{"formula": "costibite CoSbS (100) surface", "sg": "#31", "case": "7.2 Å film", "xc": "PBE", "density of states within about 0.2 eV of the Fermi level [states/eV per atom]": 0.744}
{"formula": "TiNbP2 (100) surface", "sg": "#44", "case": "6.6 Å film", "xc": "PBEsol", "density of states within about 0.2 eV of the Fermi level [states/eV per atom]": 0.994}
{"formula": "TiN (10-10) surface", "sg": "#194", "case": "7.6 Å film", "xc": "r²SCAN", "density of states within about 0.2 eV of the Fermi level [states/eV per atom]": 0.349}
{"formula": "AlCu", "sg": "#123", "xc": "PBEsol", "density of states within about 0.2 eV of the Fermi level [states/eV per atom]": 0.329, "mean Fermi velocity [10⁵ m/s]": 9.478}
{"formula": "HfZr2TiN2", "sg": "Amm2", "case": "(010) surface, 11.5 Å film", "xc": "vdW-DF-C09", "density of states within about 0.2 eV of the Fermi level [states/eV per atom]": 0.798}
{"formula": "HfZrNbN3", "sg": "P3m1", "case": "(11-20) surface, 8.0 Å film", "xc": "PBE", "density of states within about 0.2 eV of the Fermi level [states/eV per atom]": 0.497}
{"formula": "Nb", "case": "(110)-oriented film, about 9 Å thick, with Ti for the outermost Nb", "xc": "PBE", "remark": "doubtful", "density of states within about 0.2 eV of the Fermi level [states/eV per atom]": 1.743}
{"formula": "C40 TaSi2", "sg": "P6222", "xc": "PBE", "density of states within about 0.2 eV of the Fermi level [states/eV per atom]": 0.331}
{"formula": "CoNiSi4 (001) surface", "sg": "#12", "case": "12.9 Å film", "xc": "PBE", "density of states within about 0.2 eV of the Fermi level [states/eV per atom]": 0.365}
{"formula": "W2Ag (11-20) surface", "sg": "#164", "case": "6.9 Å film", "xc": "PBE", "density of states within about 0.2 eV of the Fermi level [states/eV per atom]": 0.949}
{"formula": "TaMo", "sg": "#65", "xc": "PBEsol", "density of states within about 0.2 eV of the Fermi level [states/eV per atom]": 0.673, "mean Fermi velocity [10⁵ m/s]": 6.871}
{"formula": "ZrSi2-type HfGe2", "xc": "LDA", "density of states within about 0.2 eV of the Fermi level [states/eV per atom]": 0.265}
{"formula": "alpha-Ga", "xc": "PBE+D3(BJ)", "density of states within about 0.2 eV of the Fermi level [states/eV per atom]": 0.215}
{"formula": "Hf5ZrN6 (100) surface", "sg": "#12", "case": "6.8 Å film", "xc": "PBEsol", "density of states within about 0.2 eV of the Fermi level [states/eV per atom]": 0.348}
{"formula": "fcc Cu (001) surface", "case": "10.7 Å film", "xc": "revPBE", "density of states within about 0.2 eV of the Fermi level [states/eV per atom]": 0.290}
{"formula": "Ru2Al3 (001) surface", "sg": "#139", "case": "7.2 Å film", "xc": "LDA", "remark": "doubtful", "density of states within about 0.2 eV of the Fermi level [states/eV per atom]": 0.224}
{"formula": "Zr3Ga2 (100) surface", "sg": "#127", "case": "10.9 Å film", "xc": "PBEsol", "density of states within about 0.2 eV of the Fermi level [states/eV per atom]": 1.279}
{"formula": "CrTe", "case": "(10-10)-oriented film, about 10 Å thick, with Se for the outermost Te", "xc": "LDA", "density of states within about 0.2 eV of the Fermi level [states/eV per atom]": 0.635, "spin polarisation near the Fermi level [%]": 31.33, "largest spin moment on one atom [μB]": 4.039}
{"formula": "PtNiS2", "sg": "#160", "case": "2D sheet, 2 layers", "xc": "rev-vdW-DF2", "density of states within about 0.2 eV of the Fermi level [states/eV per atom]": 0.589}
{"formula": "ZnSnBi2", "sg": "#160", "xc": "PBE", "density of states within about 0.2 eV of the Fermi level [states/eV per atom]": 0.178, "mean Fermi velocity [10⁵ m/s]": 5.646}
{"formula": "Mo", "sg": "Im-3m", "case": "(110) surface, 13.4 Å film", "xc": "PBE+rVV10L", "density of states within about 0.2 eV of the Fermi level [states/eV per atom]": 0.826}
{"formula": "Ba2ScCAs", "sg": "#187", "xc": "AM05", "remark": "doubtful", "density of states within about 0.2 eV of the Fermi level [states/eV per atom]": 0.395}
{"formula": "Cu2Zn (001) surface", "sg": "#63", "case": "3.7 Å film", "xc": "PBEsol", "remark": "doubtful", "density of states within about 0.2 eV of the Fermi level [states/eV per atom]": 0.388}
{"formula": "LaCo2As2", "sg": "#139", "xc": "rSCAN", "density of states within about 0.2 eV of the Fermi level [states/eV per atom]": 0.557, "spin polarisation near the Fermi level [%]": -5.86, "largest spin moment on one atom [μB]": 1.024}
{"formula": "ordered PtGe0.5Si0.5", "sg": "#31", "xc": "LDA", "density of states within about 0.2 eV of the Fermi level [states/eV per atom]": 0.236}
{"formula": "WGeSi", "case": "(110)-oriented film, about 9 Å thick", "xc": "PBEsol", "density of states within about 0.2 eV of the Fermi level [states/eV per atom]": 0.622}
{"formula": "hcp Rh (10-11) surface", "sg": "#194", "case": "8.2 Å film", "xc": "RPBE", "density of states within about 0.2 eV of the Fermi level [states/eV per atom]": 1.753}
{"formula": "NiSi", "case": "(001) film, about 8 Å thick, with Al for the outermost Si", "xc": "LDA", "remark": "doubtful", "density of states within about 0.2 eV of the Fermi level [states/eV per atom]": 0.353}
{"formula": "L12 PdPt3 (111) surface", "case": "6.9 Å film", "xc": "LDA", "remark": "doubtful", "density of states within about 0.2 eV of the Fermi level [states/eV per atom]": 2.214}
{"formula": "NaCl-type ScP", "xc": "LDA", "density of states within about 0.2 eV of the Fermi level [states/eV per atom]": 0.134}
{"formula": "NiAg", "case": "(110) film, about 8 Å thick, with Au for the outermost Ag", "xc": "PBEsol", "density of states within about 0.2 eV of the Fermi level [states/eV per atom]": 1.416, "spin polarisation near the Fermi level [%]": -70.64, "largest spin moment on one atom [μB]": 0.464}
{"formula": "MgLiSn", "sg": "F-43m", "case": "(110) surface, 9.0 Å film", "xc": "PBEsol", "density of states within about 0.2 eV of the Fermi level [states/eV per atom]": 0.572}